Simulation summary

According to DFT (PBEsol), Cu4In3ScO8 (P2/m, #10) has a CBM effective mass of 0.51 m0.